r2SCAN run on tetragonal WCdBa2O6 (I4/m, no. 87) finished: CBM effective mass = 2.01 m₀
PBEsol with the coupling to phonons run on orthorhombic IrTh2Si3 (Imm2, no. 44) finished: Sommerfeld coefficient = 9.99 mJ/(mol K²)